The (110) surface of AlSb [F-43m] (19.7 Å slab, relaxed in the 1×1 cell, cut between atomic planes 2.18 Å apart, with Al and Sb outermost on both sides) was studied in DFT (r2SCAN) (remark: may be a surface state), where its binding energy of the highest occupied state relative to the vacuum level equals 5.08 eV. Within DFT (r2SCAN), disilicon dinitride oxide(110) surface [Cmc2₁, orthorhombic] (sinoite structure, axes c < b < a, 18.7 Å slab, relaxed in the 1×1 cell, cut between atomic planes 1.47 Å apart, with N outermost on both sides) (remark: may be a surface state) is found to have a binding energy of the highest occupied state relative to the vacuum level of 6.94 eV. Within DFT (r2SCAN), strontia(211) surface [Fm3̄m, cubic] (relaxed 1×1 slab, Sr–O-terminated on both sides, thickness 15.8 Å, interlayer spacing 1.05 Å at the cleavage plane) (remark: may depend on the slab's thickness; may be a surface state) is found to have a binding energy of the highest occupied state relative to the vacuum level of 2.16 eV. germanium oxide(100) surface [P4₂/mnm, tetragonal] (tetragonal rutile structure, 17.7 Å slab cleaved where the atomic layers lie 0.50 Å apart, both surfaces ending in O atoms, optimized (1×1) geometry) was studied in DFT (r2SCAN) (remark: may be a surface state), where its binding energy of the highest occupied state relative to the vacuum level equals 8.70 eV. hafnium dioxide(010) surface [Pca2₁, orthorhombic] (polar orthorhombic structure, axes b < c < a, 20.1 Å slab, with a stepped cut in a cell of 5.24 × 10.10 Å) was studied in DFT (r2SCAN) (remark: may be a surface state), where its binding energy of the highest occupied state relative to the vacuum level equals 8.09 eV.